First-principles data

Compound & Symmetry & System & Functional & Remark & Result \\
\hline
ligand redistribution WF$_6$(g) + SiH(CH$_3$)$_3$(g) → WHF$_5$(g) + SiF(CH$_3$)$_3$(g) & - & - & PBE0-D3(BJ)//ωB97X-D3(BJ) & not checked against measurements & enthalpy change of the reaction at 298 K 20.8 kJ mol⁻¹ \\
the reaction 7 AlH3(N(CH3)3)(g) + TiF4(g) → Al3Ti(s) + 4 AlH2F(g) + 7 N(CH3)3(g) + 13/2 H2(g) & - & - & optB88-vdW//rev-vdW-DF2 & this method missed its lab check, putting depositions too far uphill & ΔE$_{el}$ for the reaction 3.27 eV; reaction Gibbs energy at 200 °C with all gaseous species at partial pressures of 1 bar -3.24 eV; reaction Gibbs energy at 300 °C with all gaseous species at partial pressures of 1 bar -4.47 eV; reaction Gibbs energy at 400 °C with all gaseous species at partial pressures of 1 bar -5.70 eV \\
surface reaction SiI$_3$CH$_3$(ads) → SiI$_2$CH$_3$(ads) + I(ads) on C49-TiSi$_2$(021) with Si termination (lattice parameters a < c < b) & - & - & optB88-vdW//rev-vdW-DF2 & the same calculation in rev-vdW-DF2 missed its lab check & intrinsic activation energy of the surface step, from the adsorbed reactant 0.05 eV; transition-state energy referenced to the vapor-phase reactant -0.61 eV \\
non-crystalline Si$_3$N$_4$ with surface concentrations [NH$_2$] = 4.3 nm⁻² and [NH] = 4.3 nm⁻² & - & etch step (*N)2SiF2 + HCl(g) → (*N)SiClF2 + *NH (HCl breaking the Si-N back bond; once the site has reacted with 1 HF), at the Si that starts bonded to F at 1.59, F at 1.61, N at 1.73 and N at 1.75 Å, whose 1.73 Å bond breaks, 1.16 nm² cell & transition-state theory on RPBE//r2SCAN+rVV10 & r2SCAN+rVV10 missed its lab check on barriers; its edge-sharing tetrahedra may be unusually reactive; one patch of a glass that a learned potential made; one site of one small amorphous model; the surface is metastable, as it has a lower form & log10 of the rate of passage through the TS in s⁻¹ per free site from the gas-phase reactant at 1 Torr and 25 °C -24.7; log10 of the rate of passage through the TS in s⁻¹ per free site from the gas-phase reactant at 1 Torr and 250 °C -13.3; log10 of the rate of passage through the TS in s⁻¹ per free site from the gas-phase reactant at 1 Torr and 600 °C -7.1 \\
Si substituting for Ni at the Σ3 (111)[1-10] symmetric tilt grain boundary in CsCl-type NiAl & - & 1.76 solute atoms per nm² & LAK + Landauer transport & the same calculation in r2SCAN missed its lab check on pure metals' clean boundaries; may not be converged & increase in resistance-area product over the clean boundary 0.142 fΩ m²; areal resistance 0.859 fΩ m²; mean electron reflectance 48.1 %; Landauer conductance per unit cross-sectional area 0.5600 ×10¹⁵ S/m² \\
gaseous PdS & - & name: palladium monosulfide & binary-encounter-Bethe (BEB) theory on Hartree-Fock orbitals with an ωB97M-V threshold & not checked against measurements; Hartree-Fock's electronic state may differ from DFT's & maximum total EI cross section 9.21 Å²; electron energy at the ionization cross section maximum 68 eV \\
gaseous tris(dimethylamido)gallium (Ga(NMe2)3) & - & Ga atom (bonded to 3 N), isolated molecule & HSE06 ΔSCF on r2SCAN+rVV10 geometries & its lab check passed, but lacked some of these elements & Ga 2p3/2 BE shift vs. Ga with 3 C neighbors in gaseous Me3Ga -0.45 eV \\
Si-I & - & Sn$_{Si}$-Pt$_{Si}$ associate, net spin 1 μB at charge +1 and 0 μB at charge 0 & HISS & the spin is unsure & configuration coordinate displacement ΔQ for the +1/0 transition 2.35 amu^½ Å; maximum atomic displacement between charge states +1 and 0 0.11 angstrom \\
polar orthorhombic ZrO$_2$ whose cation sites are 6.25% Y and 3.12% Si, with 1.56% of the O sites vacant to compensate & - & stress-free, one quasi-random Zr29Y2SiO63 cell, single domain, axis 1 the long one and 3 along the polarization as counted from fluorite & r2SCAN+rVV10 & not checked against measurements & 31 component of the piezoelectric stress tensor e -0.57 C/m2; 32 component of the piezoelectric stress tensor e -1.23 C/m2; 15 component of the piezoelectric stress tensor e 0.09 C/m2; 24 component of the piezoelectric stress tensor e 0.84 C/m2 \\
gas-phase ion-pair formation e⁻ + MoCpMe(CO)3 → MoCp(CO)3⁺ + CH3⁻ + e⁻ & - & - & ωB97M-V//ωB97X-D3(BJ) & not checked against measurements & thermodynamic threshold energy at 0 K 9.02 eV \\
a-InGaZnO$_4$ functionalized with OH at 6.9 groups/nm² & - & surface O atom (bonded to H and Ga; donating an H bond to O; level with the surface's top heavy atom) & r2SCAN on r2SCAN+rVV10 geometries & one small patch, and a learned potential made the glass; the surface is metastable, as it has a lower form & ground-state Bader charge of O -1.29 e; atoms-in-molecules (AIM) charge on O with the core vacancy present and its charge counted -0.77 e \\
TaSi$_2$ & P6$_2$22, hexagonal & point defect Si$_{i}$ & PBEsol + transition-state theory with r2SCAN vibrations & the same calculation in r2SCAN missed its lab check on diffusion in compounds & log10 of the defect diffusivity in the basal plane in cm²/s at 300 °C -5.6 \\